Computed values

* monoclinic HfO₂(1̄11) hydroxylated to 2.3 bridged and 2.3 terminal OH groups/nm², surface O atom (bonded to H and Hf, and to Al of the adsorbate; 0.1 Å above the adsorbate-free surface's top heavy atom) beside intact adsorbed AlCl3, coverage 0.76 per nm²: HSE06 ΔSCF on r2SCAN+rVV10 geometries (remark: its lab check passed, but had no case like this) core-level O 1s binding energy (from the vacuum level of the adsorbate-free surface, calibrated to one measured line) 537.23 eV, core-level O 1s binding-energy shift (relative to the substrate's own line) 2.04 eV
* SiO₂(101) (α-cristobalite, single SiOH: 4.9 nm⁻²), surface O atom (bonded to Si, and to Si of the adsorbate; level with the adsorbate-free surface's top heavy atom) beside the adsorbed product of the step O-SiH(NMe2)2* + H → O-SiH(NMe2)(NMeCH2)* + H2 (earlier: SiH(NMe2)3 binds at O-H and loses NMe2 as HNMe2), coverage 0.61 per nm²: HSE06 ΔSCF on r2SCAN+rVV10 geometries (remark: its lab check passed, but had no case like this; the product may have lower forms) core-level O 1s binding energy (from the vacuum level of the adsorbate-free surface, calibrated to one measured line) 537.56 eV, core-level O 1s binding-energy shift (relative to the substrate's own line) -0.39 eV
* a-Al₂O₃ (7.2 OH/nm²), surface O atom (bonded to 3 Al, and to Zn of the adsorbate; 2.7 Å below the adsorbate-free surface's top heavy atom; one of 2 alike) beside reacted ZnEt2 (split into C2H5Zn (on O) and C2H5 (on Al)), coverage 0.45 per nm²: r2SCAN ΔSCF on r2SCAN+rVV10 geometries (remark: its lab check passed, but had no case like this; one small patch, and a learned potential made the glass; the surface is metastable, as it has a lower form; other products may be lower) core-level O 1s binding energy (from the vacuum level of the adsorbate-free surface, calibrated to one measured line) 535.94 eV, core-level O 1s binding-energy shift (relative to the substrate's own line) -0.09 eV, initial-state part of the O 1s shift (relative to the substrate's own line) 0.02 eV, final-state (screening) part of the O 1s shift (relative to the substrate's own line) -0.11 eV